crystal; space group; theory; mean nearest-neighbour (NN) distance of chlorine for a coordination number of 3 [Å]; mean nearest-neighbour (NN) distance of bromine for a coordination number of 3 [Å]
ordered SbSeBr₀.₅Cl₀.₅; Cm; r2SCAN+D3(BJ); 2.884; 3.011